compound	symmetry	method	result
FePd$_5$Au$_6$	Immm, #71	r²SCAN	D(E$_F$) 0.50 per eV per atom
C$_6$H$_{12}$N$_2$O$_3$	P$\bar{1}$, #2	r2SCAN+rVV10 shifted to the HSE06 gap	RI at 589 nm (vibration direction 56° from a) 1.56; RI at 589 nm (vibration direction 37° from a) 1.61; refractive index at 40° from [001] at a wavelength of 589 nm 1.69
Li$_2$SrGeSe$_4$	I$\bar{4}$2m, #121	r²SCAN	effective mass of electrons 0.41 m_0
Sc$_2$Mg$_3$Fe$_2$	Cmmm, #65	r²SCAN	EFG V$_{zz}$ (Sc) -1.90 ×10²¹ V/m²; η of the EFG at Sc 0.96; Sc quadrupolar coupling magnitude 10.1 MHz; highest ν$_{NQR}$(Sc) 1.95 MHz; EFG V$_{zz}$ (Fe) 6.34 ×10²¹ V/m²; η of the EFG at Fe 0.29